DFT results

## a-InGaZnO$_4$ model prepared by cooling at 3 K/ps, O atom (neighbours Ga at 1.85 Å (which has 4 O), Ga at 2.04 Å (5 O), Ga at 2.19 Å (5 O), In at 2.19 Å (7 O)), pristine structure from quench run 7
r2SCAN ΔSCF results
remark: not checked against measurements; a learned potential made the glass
core-level O 1s binding-energy shift (relative to its element's mean in the defect-free film): -0.21 eV